## monoclinic AuSnF8 in C2/c
r2SCAN results
largest atomic magnetic moment: 0.40 μB
spontaneous magnetization: 0.00 T
energy advantage of parallel spin alignment over the best alternative arrangement: -1 meV per magnetic atom

## rhombohedral Fe2Co2Al in R-3m
r2SCAN results
ΔHf: -0.28 eV atom⁻¹

## orthorhombic Y3Cu4Si4 in Immm
r2SCAN results
compression modulus: 114 GPa

## rhombohedral silver bismuth sulphide in R-3m
r2SCAN+D4 results
crystallographic density Dx: 7.22 g/cm3
decomposition energy (negative if stable): 0 meV per atom
experiment: AgBiS2 (matildite, P-3m1): density 6.9 g/cm³ (measured density)

## Na6Ni3O10 in C2/m
HSE06 results
bandgap calculated with the HSE06 hybrid functional: 0.21 eV

## triclinic TeOBr2Cl2 in P1
DD-r2SCANH with spin-orbit coupling results
theoretical bandgap: 3.40 eV

## tetragonal Na2LiRhH4 in I4/mmm
PBE0 results
magnetic moment per atom: 0.00 Bohr magnetons per atom

## monoclinic Ti3V2F15 in P2/m
r2SCAN+U results
remark: the magnetic order is undecided
magnetic moment per atom: 0.00 Bohr magnetons per atom

## monoclinic Cr5F12 in C2/m
r2SCAN+U results
ΔHf: -2.80 eV atom⁻¹

## orthorhombic Cu4SbTe3 in Pmm2
r2SCAN results
magnetic moment per atom: 0.00 Bohr magnetons per atom

## tetragonal LiFe2VS4 in P-42m
a test of r2SCAN+rVV10's magnetic order (no splitting calculated) results
average altermagnetic splitting ⟨ΔE⟩ from HSE06: 0.000 eV

## orthorhombic OsSbP in Pmn21
r2SCAN results
theoretical direct band gap: 0.70 eV